Computed values

Task: estimate the MACE-MPA-0 (machine-learned potential) result for Cd2SSe3Zn2 (P3m1, #156).
Answer: shear modulus (Hill average) 18.23 GPa, Young's modulus (Hill average) 48.71 GPa, elastic constant C11 74.28 GPa, elastic constant C12 39.41 GPa, elastic constant C13 30.28 GPa and elastic constant C33 97.26 GPa

Task: estimate the PBEsol result for fluorite-type F2Hg.
Answer: shear modulus (Hill average) 15.83 GPa, Young's modulus (Hill average) 45.17 GPa, elastic constant C11 152.4 GPa, elastic constant C12 77.47 GPa, elastic constant C44 8.11 GPa and highest zone-centre vibration of the computed cell 363.8 cm⁻¹